{"formula": "InGa₇N₈", "sg": "P3m1", "xc": "HSE06@PBE", "calculated widest gap in the density of states around EF [eV]": 2.111, "calculated E_gap (HOMO-LUMO) [eV]": 2.111}
{"formula": "LiNbO3-type lithium tantalate", "case": "N_{O} center, 16.7% N", "xc": "DFT-LDA", "calculated widest gap in the density of states around EF [eV]": 1.927, "calculated E_gap (HOMO-LUMO) [eV]": 0.000, "expt.": "undoped LiTaO3 (R3c): band gap 4.7 eV"}
{"formula": "BaSrTi₂O₆ (BST50)", "sg": "P4mm", "xc": "DFT (PBEsol)", "calculated widest gap in the density of states around EF [eV]": 1.789, "calculated E_gap (HOMO-LUMO) [eV]": 1.789, "expt.": "Ba0.5Sr0.5TiO3 (alloy, Pm-3m): optical gap 3.2 eV (film, spin-coated at 8000 rpm on Si(100), annealed 850 C, reflectance Tauc plot)"}
{"formula": "Hf₃SnO₈", "sg": "Immm", "case": "Vac_{Hf}⁰ center (site 2 of 2), 24-atom cell", "xc": "r2SCAN meta-GGA", "remark": "doubtful", "calculated widest gap in the density of states around EF [eV]": 2.431, "calculated E_gap (HOMO-LUMO) [eV]": 0.000}